First-principles data

According to r2SCAN, the point defect Al_Zr^{0} in trigonal Zr3Co2PdAl3 (P31m) (27-atom cell) has a mean outward shift of the defect site's first shell of neighbours of -0.057 Å and a largest shift of a host atom of 0.218 Å.
According to r2SCAN+rVV10, monoclinic ScInCrF6(100) surface (C2) (11.6 Å film) (remark: doubtful: it includes the strain energy of another functional's geometry) has a surface energy of 0.43 J/m2.
At the PET-OMat-S (machine-learned potential) level, La5Ag4Al (P4/mmm) shows a shear modulus (Hill average) of 21.07 GPa, a Young's modulus (Hill average) of 55.27 GPa, an elastic constant C11 of 73.59 GPa, an elastic constant C12 of 36.39 GPa, an elastic constant C13 of 37.61 GPa and an elastic constant C33 of 69.26 GPa.
At the OFR2 level, cubic CuSn2(111) surface (Fm-3m) (18.5 Å film) (remark: doubtful: it includes the strain energy of another functional's geometry) shows a surface energy of 0.56 J/m2.
According to LDA, rocksalt silver bromide(001) surface (14.2 Å film) (remark: doubtful: it includes the strain energy of another functional's geometry) has a surface energy of 0.34 J/m2.
According to r2SCAN+D3(BJ), hexagonal bismuth tellurochloride (BiTeCl) (P63mc) has a volume of 33.1 Å³/atom.
According to PBEsol, cubic manganese hexafluorotitanate (MnTiF6) (Fm-3m) (remark: doubtful) has a hole mass (harmonic mean over directions) of 1.416 m_e.
According to EV93, monoclinic Ca2In2Bi3(110) surface (C2/m) (8.7 Å film) has a work function of 3.35 eV.
According to MACE-MPA-0 (machine-learned potential), the point defect Ge_C in chromium gallium carbide MAX phase (1 in 8) has a substitution energy of 3.65 eV.
According to r2SCAN, tetragonal Pd2Au2Bi(100) surface (P4/mbm) (14.5 Å film) has a surface energy of 1.02 J/m2.
At the PBEsol level, the point defect Ca_Ba in tetragonal BaGa4 (I4/mmm) (1 in 5) shows a density of states within about 0.4 eV of the Fermi level of 0.257 states/eV per atom.
According to r2SCAN, cubic PbNbF6 (Fm-3m) has a density of states within about 0.4 eV of the Fermi level of 1.028 states/eV per atom.
According to SevenNet-l3i5 (machine-learned potential), tetragonal Y3Pd2Al(110) surface (P4/mmm) (9.8 Å film) has a surface energy of 0.69 J/m2.
At the HSE06 level, orthorhombic La2CuAuIn6 (Amm2) shows a formation energy of -0.54 eV/atom.
According to rVV10, Ge5Si (C2/m) has a calculated gap between filled and empty levels of 0.151 eV.
According to HISS, the point defect V_S^{0} (site 5 of 8) in monoclinic Hf2ZrNbS8 (Pm) (24-atom cell) has a density of states within about 0.4 eV of the Fermi level of 0.302 states/eV per atom.
At the r2SCAN level, monoclinic ordered Cd2Zr0.75Ti0.25O4 (P2) shows a mean distance from Ti to its 6 nearest neighbours of 1.998 Å and a mean distance from Zr to its 6 nearest neighbours of 2.112 Å.
At the MS-PBEl level, a (001)-cut slab of Ta2Rh2In (about 8 Å thick (on the ordered crystal's own axes), with V for the outermost Ta) shows a density of states within about 0.2 eV of the Fermi level of 0.950 states/eV per atom, a spin polarisation near the Fermi level of 78.34 % and a largest spin moment on one atom of 2.098 μB.
According to HSE06, the point defect V_Te^{0} in hexagonal BaLaTe2 (P63/mmc) (32-atom cell) has a density of states within about 0.4 eV of the Fermi level of 0.440 states/eV per atom.
According to PBEsol, the point defect N_O (next to 3 Sc and 1 Zn) in rhombohedral ScZnGaO4 (R3m) (1 in 16) has a net spin moment of the cell of 1 μB and a largest spin moment on one atom of 0.473 μB.
According to HSE06, w-boron arsenide has a lattice constant a of 3.357 Å, a lattice constant c of 5.556 Å, a density of 5.251 g/cm³, a mean distance to the nearest neighbour of 2.060 Å and a mean distance from As to its 4 nearest neighbours of 2.065 Å. Experimentally, BAs (F-43m) has a density of 5.22 g/cm³.
At the r2SCAN level, Mn substituting for Co (site 3 of 3) in Fe6Co5Pd (P-3m1) (1 in 15) shows a substitution energy of 0.71 eV.
At the WC level, the point defect Ta_Mo (site 2 of 2) in β-magnesium molybdate (1 in 4) (remark: doubtful: it includes the strain energy of another functional's geometry) shows a substitution energy of -0.25 eV.
At the AM05 level, a neutral Sc interstitial in LaY2ScP4 (P2/m) (32-atom cell) shows a density of states within about 0.4 eV of the Fermi level of 0.259 states/eV per atom.